{"formula": "GaIr₂NiSi₂Ti₃", "sg": "Amm2, No. 38", "xc": "optB86b-vdW", "remark": "doubtful: it includes the strain energy of another functional's geometry", "energy relative to the composition-weighted average of Ti₃Ir₂NiGa₃ and Ti₃Ir₂NiSi₃ in their P6̄2m forms [meV/atom]": -12.67}